| Formula | Space group | Functional | Result |
|---|---|---|---|
| La4PtIn3 | Pmm2, No. 25 | HSE06 hybrid DFT | density of states N(E) averaged over approximately EF ± 0.2 eV 0.626 states/eV per atom |
| Cd2Mg2SSe3 | Amm2, No. 38 | DFT (PBEsol) | calculated band gap 1.47 eV |